Computed values

shorted capacitor of tetragonal (P42/nmc) ZrO2 (100) between O-ended RuO2(100) electrodes, 8 cation planes thick, clamped to the polar phase's lattice, pseudocubic indices, fourfold axis in the plane along the polar phase's long axis, rutile RuO2 strained to fit the film, single domain, at the wider of its two interfaces by r²SCAN+rVV10 (remark: not checked against measurements; an electrode reconstructed; an interface reacted) -> areal density of contacts between oxygen in the film and ruthenium in the electrode 7.5 per nm², d_min(O_film–Ru_electrode) 1.94 Å, ⟨d⟩ of O(film)–Ru(electrode) contacts 1.98 Å, areal density of contacts between zirconium in the film and oxygen in the electrode 8.8 per nm², d_min(Zr_film–O_electrode) 2.07 Å, ⟨d⟩ of Zr(film)–O(electrode) contacts 2.19 Å
a shorted capacitor of tetragonal (P4mm) PbTiO3 (001) between RuO2-ended SrRuO3(001) electrodes, 17 cation planes thick, ending in PbO, cubic perovskite SrRuO3 strained to fit the film, abrupt single-domain model, with La in place of all the outermost cations at its top interface, polarized away from the top interface, at the interface that the polarization points away from by r²SCAN+rVV10 (remark: not checked against measurements) -> areal density of contacts between oxygen in the film and ruthenium in the electrode 6.6 per nm², d_min(O_film–Ru_electrode) 1.99 Å, ⟨d⟩ of O(film)–Ru(electrode) contacts 1.99 Å, areal density of contacts between lanthanum in the film and oxygen in the electrode 26.6 per nm², d_min(La_film–O_electrode) 2.76 Å, ⟨d⟩ of La(film)–O(electrode) contacts 2.76 Å